Computed values

Formula; System; Method; Remark; Result
F-containing a-Al2O3 with 7.2 HF/nm² adsorbed (rearranged structure); 1.11 nm² cell; r2SCAN+rVV10; "a rebuilt layer, which a real surface needn't reach; from a provisional projection; one patch of a glass that a learned potential made"; "mean ICOHP of the intact back bonds to O before the modification (surface Al bonded to 1 F of the added atoms) -5.45 eV; mean ICOHP of the intact back bonds to O after the modification (surface Al bonded to 1 F of the added atoms) -5.53 eV"
reaction MeCpH* → (MeCp)* + H* on Si-terminated PtSi(011) (axes b < a < c); MeCpH: 1-methylcyclopentadiene; harmonic transition-state theory on r2SCAN+rVV10//rev-vdW-DF2; the same calculation in rev-vdW-DF2 missed its lab check on barriers; "log10 of the forward rate constant in s⁻¹ (200 °C) 1.1; log10 of the forward rate constant in s⁻¹ (300 °C) 3.4; log10 of the forward rate constant in s⁻¹ (400 °C) 5.1; log10 of the backward rate constant in s⁻¹ (300 °C, per site at unit coverages) 2.7; log10 of the reaction probability per collision from the gas (300 °C) 0.0"